Calculated properties

rhombohedral ordered Ga1.5Al0.5O3 (R-3); DFT-r2SCAN; degree of elongation of the equilibrium particle shape: 1; flatness of the equilibrium crystal shape: 1.39; weighted surface energy of the Wulff shape: 1.48 J/m2; formation energy of a 5 nm nanoparticle: -2.256 eV atom⁻¹
Sc4Sn2N3 (P-3m1); DFT-r2SCAN; net spin moment: 0.00 μB/atom
monoclinic Sc2AlN3 (C2/m), neutral V(N); DFT-r2SCAN; change in net spin moment caused by a single vacancy: 0.00 μB
cubic Ag4Ru4O13 (F-43m); DFT-r2SCAN; E_f: -0.70 eV atom⁻¹
monoclinic BaPbS2 (P21/c); DFT-r2SCAN; net spin moment: 0.00 μB/atom
Rb15Ag8Tb8CuCl48 (R3m); DFT-r2SCAN (remark: 4f levels left out); computed bandgap energy: 3.35 eV
orthorhombic Sc7TiV7O28(CO4) (Fmm2), (110)-oriented surface; DFT-r2SCAN; specific surface energy: 0.81 J/m2
rhombohedral Ca7BeNb8F48 (R3m); DFT-r2SCAN (remark: the magnetic order is undecided); net spin moment: 0.12 μB/atom